Calculated properties

[HSE06+D3(BJ)] ZnSbI in C2/c, monoclinic, silver incorporated on the zinc sublattice (Ag_Zn), 1/10 substitution: calculated width of the largest electronic gap close to E_F = 0.686 eV, calculated HOMO-LUMO energy gap ΔE_HL = 0.000 eV